First-principles data

When rhombohedral AlGa₅N₆ in R3, #146 (+1% [0001] uniaxial strain) is calculated with HSE06@PBE, the calculated energy band gap is 3.47 eV. We ran DFT-PBEsol on LiAg2Ga in Fm-3m and found that its stiffness matrix element C44 is 58.93 GPa and its ν_H is 0.335. We ran DFT-r2SCAN on trirutile cobalt tantalate (FM ordering) and found that its max. atomic spin moment m_s is 2.688 μB. When trigonal Si₃CGe₂ in P3m1, #156 (under an applied pressure of 8 GPa) is calculated with DFT-PBEsol, the cell parameter a is 3.530 Å, the c lattice constant is 8.993 Å, the D_calc is 4.132 g/cm³, the average nearest-neighbor distance ⟨d_NN⟩ is 2.109 Å, the shortest Ge–neighbor distance in the first coordination shell is 2.265 Å and the d_max from Ge to its first coordination shell is 2.332 Å.